DFT-r2SCAN predicts that the (11-20) surface of Zr2ZnN in R-3m (8.1 Å film) has a work function of 3.1 eV.
DFT-HSE06 predicts that a (110)-oriented surface of Ti-W-Co compound Ti5WCo4 in P4/mmm, tetragonal (thickness t = 8.5 Å) has a work function of 4.3 eV.
optB88-vdW gives a (001)-oriented surface of Nb-Sn compound NbSn in Cmcm, orthorhombic (thickness t = 17.7 Å) a work function of 4.1 eV.
DFT (LDA) gives the (100) surface of YCuBi2 in P4/nmm (9.0 Å film) a work function of 4.2 eV.
r²SCAN+SOC gives a (10-11)-oriented surface of Mo-Al compound Mo2Al in P-3m1, trigonal (thickness t = 6.6 Å) a work function of 3.9 eV.
r²SCAN+SOC predicts that the (0001) surface of Ir2Pt in P-3m1 (13.4 Å film) has a work function of 5.6 eV.
DFT-HSE06 gives the (100) trinickel aluminide surface in Pmmn, orthorhombic (thickness t = 8.1 Å) a work function of 4.8 eV.
DFT-PBEsol predicts that the (001) surface of CaAg2Sn in Pmmn (10.6 Å film) has a work function of 3.4 eV.
DFT-r2SCAN predicts that a (110)-oriented surface of Ti-Fe-Ga compound Ti3Fe4Ga in P4/mmm, tetragonal (thickness t = 4.1 Å) (remark: doubtful) has a work function of 4.3 eV.
DFT-r2SCAN predicts that a (110)-oriented surface of Sc-Hf-Ir-Pd compound ScHfIrPd in F-43m, cubic (thickness t = 4.6 Å) has a work function of 3.7 eV.
DFT-HSE06 gives a (010) film of Ru2CuAl3 (about 12 Å thick ({110} on the underlying cubic axes), with Co for the outermost Ru) (remark: doubtful) a work function of 4.7 eV.
DFT-r2SCAN predicts that a (10-10)-oriented surface of Rh-Co compound Rh2Co in P-3m1, trigonal (thickness t = 9.1 Å) has a work function of 4.7 eV.
DFT (LDA) gives the (110) surface of Ti4CuGa5 in P4/m (4.4 Å film) a work function of 3.9 eV.
HISS gives the (11-20) aluminum surface in R-3m, rhombohedral (thickness t = 11.4 Å) (remark: doubtful) a work function of 4.2 eV. Measurements on Al (fcc, Fm-3m) find a work function of 4.19 eV.
DFT-r2SCAN predicts that a (100) surface slab of hafnium digermanide (thickness of about 8 Å, with substitution of the outermost Ge by Pb) has a work function of 4.3 eV.
DFT-r2SCAN gives the (100) surface of W2Pt4Ni3 in C2/m (8.1 Å film) a work function of 4.3 eV.